- α-quartz germanium(IV) oxide (P3221, #154), (0001) surface plane, film 5.7 angstroms in thickness: GGA-PBE ionization potential 8.13 eV